Computed values

(101) face of alpha-cristobalite SiO2 carrying 4.9 hydroxyls per square nanometre as single silanols, surface O atom (bonded to H and Si, and to Ge of the adsorbate; donating an H bond to O; 0.3 Å below the adsorbate-free surface's top heavy atom) beside intact adsorbed GeH2, adsorbed at an areal density of 0.61/nm² by r2SCAN on r2SCAN+rVV10 geometries (remark: at best metastable, as a reacted form is lower) → Bader effective charge of oxygen in the ground state -1.46 e, QTAIM charge of O in the presence of the core hole, including the hole's charge -0.90 e